compound  space group  system  functional  coherence fraction κC/(κP + κC) at 300 K from r2SCAN BTE calculations with one element's mass modified [%]  4-phonon to total scattering rate ratio τ_4ph⁻¹/τ_tot⁻¹ for heat-carrying modes with one element's mass rescaled (phonon BTE, r2SCAN, 300 K) [%]  phonon MFP at 50% κL accumulation at 300 K from the r2SCAN BTE with the atomic mass of one element modified [nm]  κL along a at 300 K (BTE, r2SCAN, one element's mass modified) [W/(m K)]  b-axis lattice thermal conductivity at 300 K (BTE, r2SCAN) with the atomic mass of one element changed [W/(m K)]  c-axis lattice thermal conductivity at 300 K from the Boltzmann transport equation in r2SCAN with the atomic mass of one element altered [W/(m K)]
Ga₂MgN₄Si  I-42m  temperature: 300, grain: 20, mass of: Ga, mass: 26.0  Boltzmann equation in r2SCAN, with Ga's mass set to 26  0.23  2.0  193.6  113.56  113.56  108.61